- clean tungsten (110) surface, reaction [C6H5O]* + Hf(NMe2)4 → NMe2* + [C6H5O]Hf(NMe2)3* (Hf(NMe2)4 = tetrakis(dimethylamido)hafnium) at a full inhibitor layer of phenol (bound by phenol → C6H5O* + ½ H2; 2.7 per nm²), 1.48 nm² cell: r²SCAN+rVV10 (remark: an unconfirmed saddle) net Bader charge of the reacting W atom at the TS 0.29 e, net Bader charge of the reacting O atom at the TS -1.25 e, net Bader charge of the reacting Hf atom at the TS 2.45 e, net Bader charge of the reacting N atom at the TS -1.16 e